Calculations on orthorhombic ordered Ba0.5Ca0.5TiO3 (#38) with GGA-PBEsol yield a lowest ω_opt(Γ) (< 0 if imaginary) of 94.29 cm-1, an orientationally averaged electronic relative permittivity εr,∞ of 5.479 and a long-wavelength index of refraction (isotropic average) of 2.341.
With SevenNet-0 (machine-learned potential), we obtain for a two-dimensional structure of WSSe (biaxially strained in plane by -1%) a lowest ω_opt(Γ) (< 0 if imaginary) of 131.8 cm-1.
With MACE-MPA-0 (machine-learned potential), we obtain for tetragonal Ti3LaBa2O8 (#123) a lowest ω_opt(Γ) (< 0 if imaginary) of 72.72 cm-1.
With GGA-PBE, we obtain for delafossite AlAgO2 (#166) a lowest ω_opt(Γ) (< 0 if imaginary) of -63.02 cm-1, an orientationally averaged electronic relative permittivity εr,∞ of 5.860 and a long-wavelength index of refraction (isotropic average) of 2.421.
With GGA-PBEsol, we obtain for tetragonal Hf2SnBaO6 (#123) a lowest ω_opt(Γ) (< 0 if imaginary) of -131.7 cm-1.
With PET-OMat-S (machine-learned potential), we obtain for low cristobalite (SiO2) (pressurized to 6 GPa) a lowest ω_opt(Γ) (< 0 if imaginary) of 74.99 cm-1.
With CHGNet 0.3.0+D3(BJ) (machine-learned potential), we obtain for greenockite (CdS) (+1% biaxial strain parallel to (0001)) a lowest ω_opt(Γ) (< 0 if imaginary) of 46.40 cm-1.
With GGA-PBEsol, we obtain for trigonal ordered In0.5Ga0.5As (#156) (+0.75% biaxial strain parallel to (11-20)) a lowest ω_opt(Γ) (< 0 if imaginary) of 44.70 cm-1.
With GGA-PBE, we obtain for orthorhombic TiSiO4 (#65) (-0.75% uniaxial strain parallel to [100]) a lowest ω_opt(Γ) (< 0 if imaginary) of 81.73 cm-1.
With LDA, we obtain for Ti2GaAl (P4/mmm) (+0.75% biaxial strain in the (001) plane) a lowest ω_opt(Γ) (< 0 if imaginary) of 158.7 cm-1.
With rev-vdW-DF2, we obtain for TaC (P63/mmc) a lowest ω_opt(Γ) (< 0 if imaginary) of 172.0 cm-1.
Calculations on hexagonal Al3TiC3 (#194) with PET-OMAD-S (machine-learned potential) yield a lowest ω_opt(Γ) (< 0 if imaginary) of 110.8 cm-1.